Within ωB97X-D3(BJ), the reaction of Nb(CH3)3Cl2 with N2H4 to form Nb(NH2NH)(CH3)3Cl and HCl in the gas phase is found to have a r_Nb–N (new bond in product 1) of 1.95 Å, a Mayer bond order of the first product's new niobium–nitrogen bond of 1.31, a first product's Hirshfeld charge on niobium of 0.76 e, a r(H–Cl) for the bond formed in the second product of 1.28 Å and a Mayer bond order of the new H-Cl bond in the second product of 0.99.